Simulation summary

A slab cut parallel to the (010) plane of Nb2C (niobium subcarbide) (approx. thickness 8 Å, Ti instead of the outermost Nb) was studied in HISS (remark: doubtful: this k-mesh is coarse for a metal), where its work function equals 3.23 eV.
Within DFT (r2SCAN), IrCo4Ni3 (P3m1) is found to have a magnetic moment of 1.28 μB/atom.
V3Fe4Ga (Pmmm) was studied in DFT-PBEsol, where its longitudinal speed of sound in a polycrystal equals 6.685 km/s, its transverse speed of sound in a polycrystal equals 3.360 km/s and its elastic Debye temperature equals 499.2 K.
Within DFT-PBEsol, a neutral arsenic vacancy (site 1 of 5) in InAl7PAs7 (Cm) (vs. pure elements, 32 atoms/cell) is found to have a formation energy of 3.81 eV.
Within DFT-PBEsol, substitutional niobium on the scandium site in ScRhZn4 (F-43m) (sublattice concentration 1/4) is found to have a net spin moment of the cell of 2 μB and a largest spin moment on one atom of 1.046 μB.
The (11-20) face of Sr2NH (strontium nitride hydride) (R-3m) (13.2 Å thick film) was studied in PBEsol+D3(BJ), where its ionization potential equals 2.52 eV.
Within optB88-vdW, Hf2ZrTiPt4S16 (C2/m) (remark: doubtful: it includes the strain energy of another functional's geometry) is found to have a formation energy of -1.01 eV/atom.
Neutral interstitial thallium in BaTlO6I (P312) (periodic cell with 27 atoms) was studied in r2SCAN+D3(BJ)-ATM, where its net spin moment of the cell equals 1 μB and its largest spin moment on one atom equals 0.197 μB.